Simulation summary

Within r2SCAN meta-GGA, the Pb_Zn defect in chalcopyrite-type zinc silicon phosphide (1/8 substitution) (remark: doubtful) is found to have a net spin magnetic moment per cell of 0.221 μ_B and a highest spin magnetic moment among all atomic sites of 0.025 μ_B.

A (001) film of NaP (about 10 Å thick, with Cs for the outermost Na) was studied in DFT (PBEsol), where its E_vac − E_VBM equals 1.3 eV.

A sheet of Tl2ReBr6 (C2/m) (1 monolayer) was studied in rVV10 (remark: not the ground state), where its conduction-band effective mass equals 0.88 m_0.

V2AlN (P63/mmc) was studied in r2SCAN meta-GGA, where its electronic DOS in a window of about ±0.4 eV centered on the Fermi energy equals 0.697 states/eV per atom.

Within HSE06 hybrid DFT, a (010)-oriented surface of Zn3SSe2 (Cc) (film 5.9 angstroms in thickness) is found to have a surface energy σ of 0.4 J m-2.

The neutral V_Ca defect (6-fold site) in Ca2Zn2As3 (P-1) (28-atom cell, chemical potentials of the pure elements) was studied in r2SCAN meta-GGA, where its formation energy E_f equals 3.9 eV.

Within DFT (PBEsol), the Se_S defect in MnNi3S4 (P-43m) (1/16 substitution) is found to have an energy of substitution of 0.4 eV.

Within r2SCAN meta-GGA, Ru2Ni3Cu2 (R3m) is found to have an electronic DOS in a window of about ±0.4 eV centered on the Fermi energy of 1.006 states/eV per atom, a spin polarization around the Fermi energy of -36.38 % and a highest spin magnetic moment among all atomic sites of 0.732 μ_B.

Within mTASK, Mg2CdS2Se (Cmc21) is found to have a conduction-band effective mass of 0.38 m_0.

Within HSE06 hybrid DFT, MnFe4Ni5 (P4/m) (remark: doubtful: it includes the strain energy of another functional's geometry) is found to have a formation energy per atom of -0.2 eV/atom.

Within HISS, HfTaSb2 (P21) is found to have an electronic DOS in a window of about ±0.4 eV centered on the Fermi energy of 0.355 states/eV per atom and an energy of mixing ΔE_mix (reference states: HfSb and TaSb, both in space group P213) of -7.427 meV atom⁻¹.

A (010)-oriented surface of CsTlTeSe2 (C2/m) (film 10.7 angstroms in thickness) was studied in vdW-DF3-opt2, where its calculated lowest direct band-gap energy E_dir equals 0.862 eV.